formula, space group, observed, method, remark, E_f [eV per atom]
K2PdBr4, P4/mmm, formation enthalpy = -938.1 kJ/mol (298 K), GGA-PBE, -, -1.27
monoclinic CuF₂, -, formation enthalpy = -542.7 kJ/mol (298 K), RPBE, doubtful: it includes the strain energy of another functional's geometry, -1.36
hexagonal InGaSe₂, P6₃mc, -, PBE+D3(BJ), -, -0.49
tetragonal CoPt₃Ni₂, P4/mmm, -, DFT-LDA, doubtful: it includes the strain energy of another functional's geometry, -0.05
orthorhombic InGaAs₂, Pmc2₁, -, GGA-PBEsol, -, -0.24
SnS, Pnma, formation enthalpy = -24 kcal/mol (herzenbergite), GGA-PBEsol, -, -0.50
rhombohedral NaLaOSe, R3m, -, PBE+D3, doubtful: it includes the strain energy of another functional's geometry, -2.25
monoclinic YAl₅N₆, P2/m, -, GGA-PBE, -, -1.14
orthorhombic TiTaSi₄, Amm2, -, GGA-PBEsol, -, -0.52
In2GaSb2As, Imm2, -, PET-OMAD-S (machine-learned potential), -, -0.11
monoclinic HfSnGe₃SiN₈, Pm, -, PET-MAD-S 1.6 (machine-learned potential), -, -0.47
cubic CuAg₃Cl₄, P4̄3m, -, revPBE, -, -0.51